Q: What does HSE06 give for WTaFeMnPb2Sr2O12 (Cc)?
A: The average altermagnetic splitting ⟨ΔE⟩ from HSE06 is 0.103 eV.

Q: What does r²SCAN+rVV10 give for BiLiS2 (R-3m)?
A: The volume per atom is 21.2 Å^3/atom.

Q: What does r²SCAN give for InIr3B2 (P-62m)?
A: The calculated band-gap energy is 0.00 eV.

Task: estimate the r²SCAN result for Ag3B7O13Br (F-43c).
Answer: formation energy from the elements -1.93 eV per atom

Task: estimate the HSE06 result for MoFeSi2N4F2 (Cm).
Answer: calculated minimum vertical gap between the valence and conduction bands 0.70 eV

Q: What does the learned potential PET-OMATPES, at its own relaxed structure and not DFT's give for BiCo5Ti (P3)?
A: The MLIP-relaxed volume is 13.98 Å^3/atom, the E_f (MLIP energies, MLIP-relaxed geometries) is -0.007 eV per atom and the ML-potential decomposition energy (negative if stable, all structures relaxed with the same potential) is 115 meV per atom.

Q: What does r²SCAN give for Fe4NaSb12 (Cm)?
A: The modulus of elasticity in shear is 30 GPa and the Young's modulus E is 74 GPa.

Q: What does r²SCAN with spin-orbit coupling in second variation give for VCr2MnTe6 (I4_1/amd)?
A: The r2SCAN m_orb at the site with the largest local moment is 0.034 μB.